| Compound | Symmetry | System | Theory | Remark | Result | experiment |
|---|---|---|---|---|---|---|
| Ni$_9$O$_{14}$ | C2/m, monoclinic | temperature: 300 | r2SCAN+U | without scattering by spins | lattice thermal conductivity along the most conductive direction at 300 K (BTE, r2SCAN+U) 47.64 W/mK; orientation-averaged κ$_{ph}$ at 300 K with all elements monoisotopic (Boltzmann transport, r2SCAN with a Hubbard U correction) 25.85 W/mK; r2SCAN+U phonon thermal conductivity in the a direction at 300 K from Boltzmann transport theory 15.29 W/mK; lattice thermal conductivity along the b axis at 300 K (BTE, r2SCAN+U) 47.64 W/mK; κ$_{ph}$ ∥ c (300 K, BTE, r2SCAN with Hubbard U) 8.97 W/mK | - |
| rutile (titanium dioxide) | - | - | HSE06 | - | heat of formation -3.2 eV atom⁻¹ | formation enthalpy -945 kJ/mol (rutile, 298.15 K) |